Calculated properties

F-transfer step from adsorbed RuOF4 to the Ru(0001) surface, RuOF4* → RuOF3* + F* / optB88-vdW//rev-vdW-DF2 (remark: this method puts whole depositions too far uphill) / energy of reaction with all species adsorbed separately -0.43 eV
cubic Rh (Fm-3m), Be substituting for Rh at the unstable stacking fault for 1/6[11-2] slip on (111) / r2SCAN meta-GGA / QTAIM charge of Be in the site adjacent to the fault plane 1.48 e / shortest interatomic distance from Be at the site adjacent to the fault plane (closest site) 2.593 Å / Bader charge of Be far from the fault 1.50 e / Be nearest-neighbour distance far from the fault plane 2.642 Å / V_rel (far from the fault) -3.7 Å3
amorphous SiO2 with 4.1 OH per nm², reaction [C4H7O2]* + HfCl4 → Cl* + [C4H7O2]HfCl3 at a full inhibitor layer of butanoic acid (bound by nPrCOOH + OH* → C4H7O2* + H2O; 3.4 per nm²), less one molecule per cell,, 1.45 nm² cell, gas at 10 Pa / transition-state theory on optB88-vdW//r2SCAN+rVV10 (remark: not checked against measurements; a higher saddle may lie on the way; an unconfirmed saddle; one patch of a glass that a learned potential made; the slab has a lower form; with estimated vibrations) / log10[k(250 °C)/s⁻¹] for the adsorbed precursor state reacting -4.8
the gas-phase reaction ZnH(CF3) → ZnH + CF3 / a collision-limit estimate on PBE0-D3(BJ) (remark: not checked against measurements) / upper limit of log10 k∞ (k∞ in s⁻¹) at 200 °C -13.8 / upper limit of log10 k∞ (k∞ in s⁻¹) at 300 °C -8.4 / upper limit of log10 k∞ (k∞ in s⁻¹) at 400 °C -4.5
CaF2-type AuAl2(110) with a single adsorbed F atom per supercell, 153 Å² surface cell / r2SCAN meta-GGA (remark: not checked against measurements; the bare face reconstructs in this cell) / k∥-conserving fraction of electron reflection 0.81 / proportion of electrons scattered into another band on reflection 0.22
gas-phase reaction Ti(NMe2)3 → Ti(NMe2)2 + NMe2 / CCSD(T)//PBE0-D3(BJ) (remark: not checked against measurements) / enthalpy of bond dissociation at 298 K 368.3 kJ/mol
decomposition of *CCC to *C2 and *C over γ-TiAl(110) with Al termination / r2SCAN+rVV10//rev-vdW-DF2 (remark: the same calculation in rev-vdW-DF2 missed its lab check; the surface itself rearranges; a much lower path may exist; the slab's lower magnetic state isn't used) / energy barrier for the surface reaction from the adsorbed initial state 1.75 eV
[RuO4]⁻(aq), tetrahedral, doublet / B3LYP-D4/C-PCM with no outer waters / Ru–oxo bond length 1.724 Å
Si(OEt)4 adsorbed on bare Ge(100), with buckled dimers (p(2×2)), coverage 0.78 per nm², intact / r2SCAN+rVV10 / Bader charge on the adsorbate (net, positive for electron loss) -0.04 e / vacuum level shift upon adsorption -0.81 eV
Al(CH3CH(CH2)CH3)2* + RhCl(PF3)2* → Al(CH3CH(CH2)CH3)2Cl* + Rh(PF3)2* on the Al/Rh-terminated RhAl(110) surface / harmonic transition-state theory on rev-vdW-DF2 (remark: this method missed its lab check on barriers; no saddle, as the path falls straight to the products) / lg(kf/s⁻¹) at 200 °C, site-normalised, unit coverages 11.3 / lg(kf/s⁻¹) at 300 °C, site-normalised, unit coverages 11.6 / lg(kf/s⁻¹) at 400 °C, site-normalised, unit coverages 11.9
bare, distorted (100) surface of cubic TaN, O atom (bonded to H and C, and to Ta of the surface) of intact adsorbed EtOH, coverage 0.65 per nm² / PBEsol ΔSCF on r2SCAN+rVV10 geometries (remark: not checked against measurements; the thin slab distorts; the surface is metastable, as it has a lower form; the slab is probably too thin, so it may be 0.4 eV off) / core-level O 1s binding-energy shift (relative to O bonded to H and C in gaseous EtOH, after adding the adsorbate-free surface's work function) -0.89 eV
fragmentation of gas-phase Bi(SH)2⁺ to SH⁺ and neutral Bi(SH) / ωB97M-V//ωB97X-D3(BJ) (remark: not checked against measurements) / ΔE of dissociation at 0 K 5.04 eV